Q: What does r2SCAN give for Mg-doped Σ9 (221)[1-10] symmetric tilt grain boundary in bcc Mo (on the most open Mo site of the GB, 1 solute/0.89 nm²) (remark: this method missed its lab check)?
A: The impurity segregation energy with respect to the substitutional position in bulk Mo (negative = attractive) is -0.93 eV.

Task: estimate the r2SCAN result for Nb at the coincidence boundary between Mo (001) and TiN (001) (1 solute per 0.79 nm², 8:9 surface unit cell match, twist angle 45°, TiN strain -0.7% and -0.7%) (remark: not checked against measurements; an idealized interface, with no sites tried inside the TiN).
Answer: segregation energy at the most stable site, relative to a substitutional site in bulk Mo (negative = favorable segregation) -0.58 eV

Q: What does r2SCAN give for W solute at the CSL-matched Mo(110)‖Ru(0001) interface (substituting on the most compressed Mo site, one solute atom per 1.05 nm², matched at 15:16 surface cells, rotated by 24.7°, Ru strained by 3% and 0.9%) (remark: not checked against measurements; an idealized interface, with no sites tried inside the Ru)?
A: The impurity segregation energy with respect to the substitutional position in bulk Mo (negative = attractive) is 0.03 eV.